We ran r2SCAN+rVV10 on (Gd, F)-codoped Pbcn HfO₂ with 3.12% of the cations replaced by Gd and 1.56% of the anions by F (zero pressure, one Hf₃₁GdO₆₃F SQS) and found that its mean atomic charge of Gd from Bader analysis is 2.24 e, its mean atomic charge of Hf from Bader analysis is 2.74 e, its mean atomic charge of O from Bader analysis is -1.37 e and its mean atomic charge of F from Bader analysis is -0.82 e.
When non-polar orthorhombic HfO₂ (space group Pbcn) co-doped with 3.12 cat.% Gd and 3.12 cat.% Ta (zero pressure, one Hf₃₀GdTaO₆₄ SQS) is calculated with r2SCAN+rVV10, the mean atomic charge of Gd from Bader analysis is 2.23 e, the mean atomic charge of Hf from Bader analysis is 2.74 e, the mean atomic charge of Ta from Bader analysis is 3.05 e and the mean atomic charge of O from Bader analysis is -1.37 e.
We ran r2SCAN+rVV10 on Gd-doped monoclinic HfO₂ (P21/c) with Gd on 6.25% of cation sites and charge-compensating vacancies on 1.56% of O sites (+2% biaxial strain relative to the polar phase's (001) plane, lowest-energy orientation for this phase, one Hf₃₀Gd₂O₆₃ SQS cell) and found that its mean atomic charge of Gd from Bader analysis is 2.20 e, its mean atomic charge of Hf from Bader analysis is 2.72 e and its mean atomic charge of O from Bader analysis is -1.36 e.
We ran r2SCAN+rVV10 on non-polar orthorhombic (Pbcn) HfO2 with Gd on 6.25% of the cation sites and Ta on 6.25% of the cation sites (stress-free, one quasi-random Hf28Gd2Ta2O64 cell) and found that its mean atomic charge of Gd from Bader analysis is 2.23 e, its mean atomic charge of Hf from Bader analysis is 2.74 e, its mean atomic charge of Ta from Bader analysis is 3.05 e and its mean atomic charge of O from Bader analysis is -1.36 e.
When Gd-doped monoclinic ZrO₂ (P21/c) with Gd on 6.25% of cation sites and charge-compensating vacancies on 1.56% of O sites (zero pressure, one Zr₃₀Gd₂O₆₃ SQS) is calculated with r2SCAN+rVV10, the mean atomic charge of Gd from Bader analysis is 2.20 e, the mean atomic charge of Zr from Bader analysis is 2.68 e and the mean atomic charge of O from Bader analysis is -1.34 e.
When monoclinic HfO₂ (P21/c) alloyed with Gd and Nb at 6.25% and 6.25% of the metal sites, respectively (zero pressure, one Hf₂₈Gd₂Nb₂O₆₄ SQS) is calculated with r2SCAN+rVV10, the mean atomic charge of Gd from Bader analysis is 2.19 e, the mean atomic charge of Hf from Bader analysis is 2.72 e, the mean atomic charge of Nb from Bader analysis is 2.88 e and the mean atomic charge of O from Bader analysis is -1.35 e.
When antipolar orthorhombic (Pbca) ZrO2 with Gd on 6.25% of the cation sites and compensating vacancies on 1.56% of the O sites (clamped to the polar phase's (001) plane at 0% biaxial strain, in its own lowest orientation, one quasi-random Zr30Gd2O63 cell) is calculated with r2SCAN+rVV10, the mean atomic charge of Gd from Bader analysis is 2.19 e, the mean atomic charge of Zr from Bader analysis is 2.69 e and the mean atomic charge of O from Bader analysis is -1.35 e.
We ran r2SCAN+rVV10 on antipolar orthorhombic (Pbca) Hf0.5Zr0.5O2 with Gd on 6.25% of the cation sites, Ti on 3.12% of the cation sites and compensating vacancies on 1.56% of the O sites (stress-free, one quasi-random Zr15Hf14Gd2TiO63 cell) and found that its mean atomic charge of Gd from Bader analysis is 2.21 e, its mean atomic charge of Hf from Bader analysis is 2.72 e, its mean atomic charge of Zr from Bader analysis is 2.69 e, its mean atomic charge of Ti from Bader analysis is 2.35 e and its mean atomic charge of O from Bader analysis is -1.35 e.
We ran r2SCAN+rVV10 on Gd,F-codoped t-ZrO₂ (P42/nmc) with 6.25% Gd on the cation sublattice and 3.12% F on the anion sublattice (zero pressure, one Zr₃₀Gd₂O₆₂F₂ SQS) and found that its mean atomic charge of Gd from Bader analysis is 2.23 e, its mean atomic charge of Zr from Bader analysis is 2.70 e, its mean atomic charge of O from Bader analysis is -1.35 e and its mean atomic charge of F from Bader analysis is -0.81 e.
We ran r2SCAN+rVV10 on polar o-Hf₀.₅Zr₀.₅O₂ with 12.5% of the cations replaced by Gd and 3.12% of the O sites left vacant as compensation ((111) film, equibiaxial strain 0%, one SQS realization, cell contents Hf₁₄Zr₁₄Gd₄O₆₂) and found that its mean atomic charge of Gd from Bader analysis is 2.21 e, its mean atomic charge of Hf from Bader analysis is 2.72 e, its mean atomic charge of Zr from Bader analysis is 2.68 e and its mean atomic charge of O from Bader analysis is -1.36 e.
We ran r2SCAN+rVV10 on gadolinium-doped tetragonal Hf₀.₅Zr₀.₅O₂ (space group P42/nmc) with Gd on 6.25% of its cation sites and compensating vacancies on 1.56% of its O sites (+3% biaxial strain relative to the polar phase's (001) plane, lowest-energy orientation for this phase, one Hf₁₅Zr₁₅Gd₂O₆₃ SQS cell) (remark: the tetragonal cell is distorted, and is tetragonal only on average) and found that its mean atomic charge of Gd from Bader analysis is 2.22 e, its mean atomic charge of Hf from Bader analysis is 2.72 e, its mean atomic charge of Zr from Bader analysis is 2.68 e and its mean atomic charge of O from Bader analysis is -1.36 e.
When monoclinic (P21/c) ZrO2 with Gd on 12.5% of the cation sites and compensating vacancies on 3.12% of the O sites (clamped to the polar phase's (001) plane at -2% biaxial strain, in its own lowest orientation, one quasi-random Zr28Gd4O62 cell) is calculated with r2SCAN+rVV10, the mean atomic charge of Gd from Bader analysis is 2.19 e, the mean atomic charge of Zr from Bader analysis is 2.67 e and the mean atomic charge of O from Bader analysis is -1.35 e.
When monoclinic Hf₀.₅Zr₀.₅O₂ (P21/c) alloyed with Gd and Ta at 6.25% and 6.25% of the metal sites, respectively (zero pressure, one Hf₁₄Zr₁₄Gd₂Ta₂O₆₄ SQS) is calculated with r2SCAN+rVV10, the mean atomic charge of Gd from Bader analysis is 2.19 e, the mean atomic charge of Hf from Bader analysis is 2.72 e, the mean atomic charge of Zr from Bader analysis is 2.68 e, the mean atomic charge of Ta from Bader analysis is 3.04 e and the mean atomic charge of O from Bader analysis is -1.35 e.
We ran r2SCAN+rVV10 on dual cation-doped m-Hf₀.₅Zr₀.₅O₂ (P21/c) with Gd on 6.25% and Ge on 3.12% of cation sites and charge-compensating vacancies on 1.56% of O sites (zero pressure, one Zr₁₅Hf₁₄Gd₂GeO₆₃ SQS) and found that its mean atomic charge of Gd from Bader analysis is 2.20 e, its mean atomic charge of Hf from Bader analysis is 2.72 e, its mean atomic charge of Zr from Bader analysis is 2.68 e, its mean atomic charge of Ge from Bader analysis is 2.46 e and its mean atomic charge of O from Bader analysis is -1.35 e.
We ran r2SCAN+rVV10 on ZrO₂ in the polar orthorhombic Pca2_1 structure with Gd replacing 12.5% and Ti replacing 6.25% of the cations, charge-balanced by vacancies on 3.12% of the O sites (zero pressure, one Zr₂₆Gd₄Ti₂O₆₂ SQS) (remark: the polar phase is strongly distorted) and found that its mean atomic charge of Gd from Bader analysis is 2.21 e, its mean atomic charge of Zr from Bader analysis is 2.68 e, its mean atomic charge of Ti from Bader analysis is 2.32 e and its mean atomic charge of O from Bader analysis is -1.34 e.
When Gd/Ta co-doped tetragonal ZrO₂ (P42/nmc) with 6.25% Gd and 6.25% Ta on the cation sites (zero pressure, one Zr₂₈Gd₂Ta₂O₆₄ SQS) is calculated with r2SCAN+rVV10, the mean atomic charge of Gd from Bader analysis is 2.23 e, the mean atomic charge of Zr from Bader analysis is 2.70 e, the mean atomic charge of Ta from Bader analysis is 3.00 e and the mean atomic charge of O from Bader analysis is -1.34 e.